First-principles data

DFT-PBEsol run on trigonal SnSi2Ge3 in No. 156, +2% biaxial strain in the (0001) plane finished: a = 4.129 Å, length of lattice vector c = 9.877 Å, calculated density = 4.472 g/cc, nearest-neighbor distance averaged over all atoms = 2.444 Å, d_min(Ge–first shell) = 2.389 Å, maximum first-shell Ge–neighbour separation r_max = 2.646 Å
DFT-PBEsol run on monoclinic TaVO5 in No. 6 finished: a = 3.786 Å, unit cell dimension b = 3.636 Å, length of lattice vector c = 6.411 Å, calculated density = 5.999 g/cc, nearest-neighbor distance averaged over all atoms = 1.819 Å, angle β between the conventional lattice vectors a and c = 102.0 deg
DFT-PBE run on rhombohedral InB3P4 in No. 160, at 3 GPa finished: a = 3.148 Å, length of lattice vector c = 40.01 Å, calculated density = 3.935 g/cc, nearest-neighbor distance averaged over all atoms = 2.025 Å
DFT-PBE run on tetragonal CrCuPb2Bi in No. 136 finished: a = 12.23 Å, length of lattice vector c = 3.361 Å